DFT results

Calculations on the reaction Hf(OtBu)4 → Hf(OtBu)3* + OtBu* (opening one of the surface's Si-N bonds; Hf(OtBu)4 = tetrakis(tert-butoxo)hafnium) on a-Si3N4 (F: 4.3 nm⁻², NH: 4.3 nm⁻²) (1.16 nm² cell, gas at 10 Pa) with transition-state theory on ωB97M-V//r2SCAN+rVV10 (remark: r2SCAN+rVV10 missed its lab check on sticking probabilities; a higher saddle may lie on the way; crowded by its periodic images; its edge-sharing tetrahedra may be unusually reactive; one patch of a glass that a learned potential made; the product can fall back, so it assumes a further step that takes 1 s; the slab has a lower form; with estimated vibrations) yield a log10 of the net rate per site in s⁻¹, ignoring competing reactions (150 °C) of -4.3, a log10 of the net rate per site in s⁻¹, ignoring competing reactions (250 °C) of -7.0, a log10 of the net rate per site in s⁻¹, ignoring competing reactions (350 °C) of -8.8 and a log10 of the net rate per site in s⁻¹, ignoring competing reactions (450 °C) of -10.2.